DFT results

Task: estimate the PET-MAD-S 1.6+D3(BJ) (machine-learned potential) result for polar orthorhombic zirconium dioxide ((100) in-plane biaxial strain of +3%).
Answer: strain energy 26.67 meV/atom and half-trace of the in-plane stress tensor (compression negative) 12.60 GPa

Q: What does PBE+D3(BJ) give for a sheet of SnSSe (+4.8% biaxial strain in its plane) (remark: doubtful)?
A: The EA is 5.25 eV.

Task: estimate the PBE+SOC result for GeSiO4 in Cmmm.
Answer: calculated direct gap Eg,dir 3.078 eV

Q: What does DFT (LDA) give for Ga7P6As in Imm2 (+2% uniaxial strain along [100]) (remark: doubtful)?
A: The electron effective mass m* is 0.08 m_e.